Calculated properties

Crystal; Symmetry; Functional; Result
(211)-oriented Fe3 Rh1 surface; P4/mmm; r2SCAN; surface energy γ 2.58 J/m2
Mg1 N4 Ti3; Cmmm; anisotropic Eliashberg theory in PBEsol; superconducting transition temperature from anisotropic Eliashberg theory 3.7 K
P1 Rh1 Sr1; P2_1/c; r2SCAN+rVV10; "volumetric mass density 5.78 g/cm^3; energy relative to competing phases 42 meV per atom; cohesion energy 4.88 eV atom⁻¹; DOS at EF 0.31 per eV per atom"
Cs2Cu2TiSe4; P42/mcm; Boltzmann transport at a constant relaxation time (r2SCAN's bands fitted to HSE06's, with spin-orbit coupling); "conductivity mass for p-type doping of 10²¹ cm⁻³ at 600 K 2.57 m0; p-type Seebeck coefficient S (CRTA, p = 10²¹ cm⁻³, T = 600 K) 143 uV/K; peak σS² along the most favorable axis relative to σS² along the least favorable axis at equal n-type doping (600 K) 5.2; p-type power factor anisotropy at 600 K (best-axis peak over worst-axis value at the same doping) 1.6; Nv*K* (n-type, n = 10²¹ cm⁻³, T = 600 K) 0.3; Fermi surface complexity factor at a hole concentration of 10²¹ cm⁻³ and 600 K 1.2"